Computed values

Compound	Symmetry	Case	Method	Remark	Result
Ti3B2	#127	neutral carbon interstitial defect (C_i), 30-atom supercell, B-rich conditions	AM05	doubtful: it includes the strain energy of another functional's geometry	defect formation enthalpy ΔH_f -0.3 eV
Mg4Sc6HfZr	#139	-	r2SCAN+SOC	-	formation enthalpy 0.0 eV/atom
Zr5Pb3Sn	#193	indium atom occupying a tin lattice site (InSn), 1 out of 4	DFT-LDA	doubtful: it includes the strain energy of another functional's geometry	substitutional energy 0.5 eV
chalcopyrite AgGaTe2	-	arsenic atom occupying a tellurium lattice site (AsTe), 6.25% As-doped	r²SCAN	-	a 6.328 angstrom; lattice constant c 12.07 angstrom; average nearest-neighbor distance at the 4-coordinate dopant site 2.487 angstrom; relative variation of the volume per atom -1.635 %
rock-salt SnAs	Fm-3m	(110) surface, 8.1 Å film	DFT-LDA	doubtful	D(E) averaged from about 0.2 eV below to about 0.2 eV above E_F 0.587 states/eV per atom
In2BP3	#119	iron atom occupying an indium lattice site (FeIn), 1 out of 10	mBEEF	doubtful: it includes the strain energy of another functional's geometry	substitutional energy 0.3 eV
Pd5PtGe3	Amm2	-	r²SCAN	-	D(E) averaged from about 0.4 eV below to about 0.4 eV above E_F 0.229 states/eV per atom; polycrystalline shear modulus in the Voigt-Reuss-Hill approximation 48.10 GPa; Hill-averaged Young's modulus 132.1 GPa; Pt2Ge–Pd2Ge mixing energy (P-62m endmembers as reference) -22.07 meV/atom; ν (Hill average) 0.373; polycrystalline longitudinal sound velocity 4.545 km s⁻¹
ordered InAs0.8Sb0.2	#44	-	HSE	doubtful: it includes the strain energy of another functional's geometry	formation enthalpy -0.3 eV/atom
Al5P2Sb3	I-4m2	(100) surface, 6.2 Å film	HSE12s	doubtful: it includes the strain energy of another functional's geometry	γ_surf 0.8 J/m^2
LaAu2In	P63/mmc	(10-10) surface, 12.5 Å film	GGA-PBEsol	-	D(E) averaged from about 0.2 eV below to about 0.2 eV above E_F 0.623 states/eV per atom
Co2PtNiAl2	P4mm	(110) surface, 5.9 Å film	r²SCAN	-	D(E) averaged from about 0.2 eV below to about 0.2 eV above E_F 0.681 states/eV per atom; spin polarization near the Fermi level -30.62 %; highest spin magnetic moment among all atomic sites 1.874 μ_B
Ti2TaBi	#123	(110) surface, 7.4 Å thick film	r²SCAN	-	vacuum work function 4.2 eV